DFT results

## ZrHfO4 [No. 7], hydrogen–carbon defect pair (H_{i}–C_{O}), an ordered alloy, in its lowest form at each charge
r²SCAN results
remark: not checked against measurements
charge-state +1 relaxation volume, Fermi level pinned to the valence band edge: 6.6 Å³
V_rel (q = +1, EF = CBM): 8.7 Å³
formation energy shift per percent of tensile biaxial (001) strain, q = +1, at EF = EV: -93 meV/%
formation energy strain slope, uniaxial tension ∥ [100], q = +1, EF − E_VBM = 0: 9 meV/%

## baddeleyite (ZrO2), substitutional iridium on the zirconium site (IrZr), in its lowest form at each charge
r²SCAN results
remark: the spin is unsure; not checked against measurements
charge-state +1 relaxation volume, Fermi level pinned to the valence band edge: -1.0 Å³
V_rel (q = +1, EF = CBM): -0.9 Å³

## zinc blende SiGe, interstitial chromium (Cr_{i}), an ordered alloy, in the lowest form on its migration path
GGA-PBEsol results
remark: a rival form or path lies close; not checked against measurements
charge-state +1 relaxation volume, Fermi level pinned to the valence band edge: 8.6 Å³
V_rel (q = +1, EF = CBM): 5.5 Å³

## TiAl [P4/mmm], B trapped at a vacancy of Al, B next to 8 Ti and 4 Al
r²SCAN results
remark: run without spin, though r2SCAN would give the crystal moments; rough, from a coarse k-mesh
relaxation volume ΔV_rel: -11.1 Å³